Calculated properties

| compound | system | functional | remark | result |
|---|---|---|---|---|
| P on Ge's site with added H near the interface of pseudomorphic Si0.5Ge0.5 on Si(001) | 3.5 angstroms inside the Si₀.₅Ge₀.₅ from interface 1 | HISS | one site in one model; the passivant doesn't stay bonded at the defect; the same calculation in HSE06 missed its lab check | E_t − E_v (+2/0), Si₀.₅Ge₀.₅ 0.00 eV |
| SiO₂ on Si₀.₅Ge₀.₅(001) coherently strained to Si | Si dangling bond (backed by two Si and one Ge, a centre of the Pb family) with added F near the interface, 0.9 angstroms inside the Si₀.₅Ge₀.₅ from interface 1 | HSE06 | one site in one model; one charge is only metastable; a lower structure may be missing; the passivant doesn't stay bonded at the defect; the defect moves or rebonds away from this site; its rebonding leaves an atom further out short of a bond; this method missed its lab check | E_t − E_v (0/-1), Si₀.₅Ge₀.₅ 2.30 eV |